Simulation summary

tetragonal Cs4RuO4 [No. 87], (100)-oriented surface, slab thickness = 8.5 Å | HSE06 (remark: not the ground state) | ionization potential 2.49 eV
hexagonal SrPdSb [No. 194], (11-20)-oriented surface, slab thickness = 9.0 Å | BEEF-vdW | work function 4.18 eV
Ag2CdSnS3Se [Cm] | M06-2X | median energy of the optical transitions 8.958 eV
trigonal Mg2Al2S2Se3 [No. 164] | r²SCAN+D3(BJ) | formation energy -1.36 eV per atom
Fr2RbNbTe4 [I-42m], (100) surface, 13.8 Å film | HSEsol (remark: doubtful: the cells may differ in a second way, such as a distortion that only some of them made, so their differences needn't come from the stated change) | theoretical smallest direct gap 1.762 eV
tetragonal Al2GeS [No. 122], (110)-oriented surface, slab thickness = 3.9 Å | GW (G0W0@r²SCAN) | theoretical band gap 3.11 eV
orthorhombic InGa5P4As2 [No. 21], tin-on-gallium substitution (Sn_{Ga}) (site 1 of 3), 1 out of 10 | HSE06 | theoretical widest gap near the Fermi level 1.258 eV | theoretical gap between filled and empty levels 0.000 eV
MgBi2O6 [P42/mnm], Fe substituting for Bi, 1 in 8 | r²SCAN+rVV10 | net spin moment of the cell 3 μB | largest spin moment on one atom 2.448 μB
orthorhombic Al2Se2Te [No. 71] | r²SCAN | volume 24.0 Å³ per atom
cubic HfPdZn2 [No. 216], (110)-oriented surface, slab thickness = 4.4 Å | PBEsol | density of states within about 0.2 eV of the Fermi level 0.690 states/eV per atom
BaHo2PdO5 [P4/mbm] | r²SCAN | largest spin moment on one atom 3.898 μB
rhombohedral CaHgBr2 [No. 166] | HISS | theoretical band gap 4.01 eV
cubic MoMn2Ga [No. 225] | optB86b-vdW (remark: doubtful) | density of states within about 0.2 eV of the Fermi level 1.060 states/eV per atom | mean Fermi velocity 1.984 10⁵ m/s | spin polarisation near the Fermi level -5.90 % | largest spin moment on one atom 2.785 μB
trigonal CdAt2 [No. 164] | rev-vdW-DF2 | lowest optical phonon at the zone centre (negative if imaginary) 42.16 cm⁻¹
TiPt [Pnma], (001) surface, 5.4 Å film | PBEsol | density of states within about 0.2 eV of the Fermi level 0.865 states/eV per atom
tetragonal Ba2Nb5O9 [No. 123], potassium-on-barium substitution (K_{Ba}), 1 out of 4 | BEEF-vdW | density of states within about 0.4 eV of the Fermi level 0.207 states/eV per atom
trigonal Sc3In2AlN6 [No. 164], neutral indium monovacancy (V_{In}), 36-atom simulation cell, with respect to the elemental phases | LDA (remark: doubtful: it includes the strain energy of another functional's geometry) | formation energy 5.22 eV
tetragonal Cu2NiZnTe4 [No. 121], chromium-on-copper substitution (Cr_{Cu}), 1 out of 8 | r²SCAN (remark: doubtful) | spin polarisation near the Fermi level -14.73 % | largest spin moment on one atom 3.519 μB
trigonal YScSb2 [No. 164], (11-20)-oriented surface, slab thickness = 12.6 Å | PBEsol | density of states within about 0.2 eV of the Fermi level 0.222 states/eV per atom
GaAl3P2Sb2 [Cm] | HSE06 | transverse speed of sound in a polycrystal 3.259 km/s | elastic Debye temperature 370.6 K
Cu4Li3 [C2/m] | PET-MAD-S 1.6 (machine-learned potential) | volume 12.1 Å³ per atom
monoclinic Ca5MgTe6 [No. 12] | SevenNet-l3i5 (machine-learned potential) | volume 31.8 Å³ per atom
Sc4PtNi3 [R-3m], (11-20) surface, 6.7 Å film | HSE06 (remark: doubtful) | density of states within about 0.2 eV of the Fermi level 0.576 states/eV per atom
orthorhombic EuIrSn2 [No. 63], (001)-oriented surface, slab thickness = 3.7 Å | r²SCAN | surface energy 1.04 J/m²